DFT results

Crystal & Space group & System & Functional & Remark & (+1/+2) level relative to the valence band maximum [eV] & (+1/+2) level's depth below the conduction band minimum [eV] & (0/+1) level relative to the valence band maximum [eV] & (0/+1) level's depth below the conduction band minimum [eV] \\
\hline
ilmenite-type TiSnO$_{3}$ & R$\bar{3}$, No. 148 & V$_{\mathrm{O}}$ center & HSE06 hybrid DFT & further charges may be stable & 0.80 & 1.09 & 1.15 & 0.74 \\